compound, system, method, remark, result
amorphous Si3N4 with 4.3 NH2 and 4.3 NH per 100 Å² of surface, "reaction WF6 → WF5* + F* at a full inhibitor layer of acetic acid (bound by AcOH + NH2* → C2H3O2* + NH3; 4.3 per nm²), surface cell area 1.16 nm², p = 10 Pa", transition-state theory on optB88-vdW//r2SCAN+rVV10, not checked against measurements; its edge-sharing tetrahedra may be unusually reactive; one patch of a glass that a learned potential made; the slab has a lower form; with estimated vibrations, "Arrhenius activation energy of the reaction from the adsorbed state (400 °C) 0.34 eV; log10 of the rate constant of the reaction from the adsorbed state in s⁻¹ (400 °C) 9.3; log10 of the reverse rate constant in s⁻¹ (400 °C) 7.3; log10 of the forward rate per site in s⁻¹, ignoring the reverse reaction (400 °C) 1.0"
clean (110) facet of Mo, "reaction SiMe3(NHSiMe3) → SiMe3* + NHSiMe3* (SiMe3(NHSiMe3) = hexamethyldisilazane), surface cell area 1.12 nm², p = 10 Pa", transition-state theory on optB88-vdW//r2SCAN+rVV10, "r2SCAN+rVV10 missed its lab check on sticking probabilities; from a constrained structure, not a true saddle; with estimated vibrations", "Arrhenius activation energy of the reaction from the adsorbed state (250 °C) 0.18 eV; log10 of the rate constant of the reaction from the adsorbed state in s⁻¹ (250 °C) 11.8; log10 of the reverse rate constant in s⁻¹ (250 °C) -0.4; log10 of the forward rate per site in s⁻¹, ignoring the reverse reaction (250 °C) 4.2"
amorphous Ta2O5 with 4.7×10¹⁴ OH/cm², "reaction O-H* + MoO2Cl2 → O-MoO2Cl* + HCl at a full inhibitor layer of butanethiol (bound by BuSH + OH* → C4H9S* + H2O; 3.1 per nm²), less one molecule per cell,, surface cell area 1.27 nm², p = 10 Pa", transition-state theory on r2SCAN+rVV10, not checked against measurements; an unconfirmed saddle; one patch of a glass that a learned potential made; the slab has a lower form; with estimated vibrations, Arrhenius activation energy of the reaction from the adsorbed state (400 °C) 0.60 eV; log10 of the prefactor of the reaction from the adsorbed state in s⁻¹ (400 °C) 13.2; log10 of the rate constant of the reaction from the adsorbed state in s⁻¹ (400 °C) 8.7; log10 of the reverse rate constant in s⁻¹ (400 °C) 12.8; log10 of the reaction probability per collision (400 °C) -1.5
bare Ru(0001), "reaction Ru(EtCp)2 → C14H17Ru* + H* (by C-H scission; Ru(EtCp)2 = bis(ethylcyclopentadienyl)ruthenium) at a full inhibitor layer of 2,2,6,6-tetramethyl-3,5-heptanedione (enol) (bound by Hthd → C11H19O2* + ½ H2; 1.9 per nm²), 1.57 nm² cell, gas at 10 Pa", transition-state theory on optB88-vdW//r2SCAN+rVV10, not checked against measurements; an unconfirmed saddle; with estimated vibrations, Arrhenius activation energy of the reaction from the adsorbed state (250 °C) 1.50 eV; log10 of the rate constant of the reaction from the adsorbed state in s⁻¹ (250 °C) -1.7; log10 of the reverse rate constant in s⁻¹ (250 °C) 12.9; log10 of the reaction probability per collision (250 °C) -13.4
amorphous Al2O3 with 7.2×10¹⁴ OH/cm², "reaction [C5H7O2]* + Mo(C6H6)2 → [C5H7O2]Mo(C6H6)* + C6H6 at a full inhibitor layer of acetylacetone (enol) (bound by Hacac + OH* → C5H7O2* + H2O; 3.6 per nm²), surface cell area 1.11 nm², p = 10 Pa", transition-state theory on rev-vdW-DF2//r2SCAN+rVV10, "not checked against measurements; from a constrained structure, not a true saddle; one patch of a glass that a learned potential made; the slab has a lower form; the top may be a constrained point on the way into the layer; the true top may be higher; with estimated vibrations", Arrhenius activation energy of the reaction from the adsorbed state (250 °C) 1.90 eV; log10 of the rate constant of the reaction from the adsorbed state in s⁻¹ (250 °C) -4.9
Si(110) slab with one H adsorbed on each Si atom of the top layer, "reaction Si-H* + SiHCl3 → Si-Cl* + SiH2Cl2, surface cell area 1.25 nm², p = 10 Pa", transition-state theory on ωB97M-V//r2SCAN+rVV10, r2SCAN+rVV10 missed its lab check on sticking probabilities, Arrhenius activation energy of the reaction from the adsorbed state (250 °C) 2.10 eV; log10 of the rate constant of the reaction from the adsorbed state in s⁻¹ (250 °C) -8.3; log10 of the reverse rate constant in s⁻¹ (250 °C) -8.7; log10 of the reaction probability per collision (250 °C) -21.8
clean (111) facet of Pt, "reaction [C2H3O2]* + MoCl5 → Cl* + [C2H3O2]MoCl4* at a full inhibitor layer of acetic acid (bound by AcOH → C2H3O2* + ½ H2; 7.2 per nm²), surface cell area 1.67 nm², p = 10 Pa", transition-state theory on optB88-vdW//r2SCAN+rVV10, "not checked against measurements; an unconfirmed saddle; each molecule is taken to wait as the bound ion; the adsorbed precursor is ionized, so this holds only at about one per cell; with estimated vibrations", Arrhenius activation energy of the reaction from the adsorbed state (400 °C) 2.67 eV; log10 of the rate constant of the reaction from the adsorbed state in s⁻¹ (400 °C) -8.1
bare W(110), "reaction SiH2(NEt2)2 → SiH(NEt2)2* + H* (SiH2(NEt2)2 = bis(diethylamino)silane) at a full inhibitor layer of (dimethylamino)trimethylsilane (bound by SiMe3(NMe2) → SiC5H14N* + ½ H2; 2.0 per nm²), less one molecule per cell,, 1.48 nm² cell, gas at 10 Pa", transition-state theory on r2SCAN+rVV10, not checked against measurements; with estimated vibrations, Arrhenius activation energy of the reaction from the adsorbed state (250 °C) 0.05 eV; log10 of the prefactor of the reaction from the adsorbed state in s⁻¹ (250 °C) 13.1; log10 of the rate constant of the reaction from the adsorbed state in s⁻¹ (250 °C) 12.6; log10 of the reverse rate constant in s⁻¹ (250 °C) 10.9; log10 of the reaction probability per collision (250 °C) 0.0
amorphous SiO2 with 4.1 OH per nm², "reaction O-H* + Hf(NMe2)4 → O-Hf(NMe2)3* + HNMe2 (Hf(NMe2)4 = tetrakis(dimethylamido)hafnium) at a full inhibitor layer of (3-aminopropyl)triethoxysilane (bound by APTES + H* → SiC7H18NO2* + C2H6O; 1.4 per nm²), 1.45 nm² cell, gas at 10 Pa", transition-state theory on rev-vdW-DF2//r2SCAN+rVV10, "not checked against measurements; from a constrained structure, not a true saddle; one patch of a glass that a learned potential made; the slab has a lower form; with estimated vibrations", Arrhenius activation energy of the reaction from the adsorbed state (250 °C) 0.54 eV; log10 of the rate constant of the reaction from the adsorbed state in s⁻¹ (250 °C) 7.4; log10 of the reverse rate constant in s⁻¹ (250 °C) 10.6; log10 of the reaction probability per collision (250 °C) -7.0
clean (111) facet of Cu, "reaction HfCp(NMe2)3 → Hf(C5H5)(NMe2)2* + NMe2* (HfCp(NMe2)3 = (cyclopentadienyl)tris(dimethylamido)hafnium) at a full inhibitor layer of benzotriazole (bound by benzotriazole → C6H4N3* + ½ H2; 4.7 per nm²), surface cell area 1.48 nm², p = 10 Pa", transition-state theory on optB88-vdW//r2SCAN+rVV10, "not checked against measurements; a surface atom is drawn up, over an unknown barrier; from a constrained structure, not a true saddle; with estimated vibrations", Arrhenius activation energy of the reaction from the adsorbed state (250 °C) 3.45 eV; log10 of the rate constant of the reaction from the adsorbed state in s⁻¹ (250 °C) -23.4; log10 of the reaction probability per collision (250 °C) -35.7
OH-terminated a-WO3 (4.1 OH/nm²) as a model for tungsten native oxide, "reaction O-H* + HfCp2Me2 → O-Hf(C5H5)2Me* + CH4 (HfCp2Me2 = bis(cyclopentadienyl)dimethylhafnium), surface cell area 1.46 nm², p = 10 Pa", transition-state theory on rev-vdW-DF2//r2SCAN+rVV10, this method missed its lab check on sticking probabilities; a lower path may exist; one patch of a glass that a learned potential made, Arrhenius activation energy of the reaction from the adsorbed state (250 °C) 0.05 eV; log10 of the rate constant of the reaction from the adsorbed state in s⁻¹ (250 °C) 11.5; log10 of the reverse rate constant in s⁻¹ (250 °C) -10.1; log10 of the reaction probability per collision (250 °C) -0.1
"AlN(0001), with NH2 on three in four of the top Al atoms and NH3 on the rest", "reaction NH2* + EtOH → OEt* + NH3 (EtOH = ethanol), 1.00 nm² cell, gas at 10 Pa", transition-state theory on optB88-vdW//r2SCAN+rVV10, r2SCAN+rVV10 missed its lab check on sticking probabilities; an unconfirmed saddle; the polar slab has an unscreened field; with estimated vibrations, Arrhenius activation energy of the reaction from the adsorbed state (250 °C) 2.96 eV; log10 of the rate constant of the reaction from the adsorbed state in s⁻¹ (250 °C) -15.6; log10 of the reaction probability per collision (250 °C) -30.7